DFT results

- intermetallic Li$_{2}$PdIn(1 1 0) slab [F$\bar{4}$3m, cubic], 6.7 Å film: PBEsol N(E) within ~0.2 eV of E$_{F}$ 0.514 states/eV per atom
- PtCu5 [P-3m1], (10-10) surface, 6.8 Å film: PBEsol N(E) within ~0.2 eV of E$_{F}$ 0.393 states/eV per atom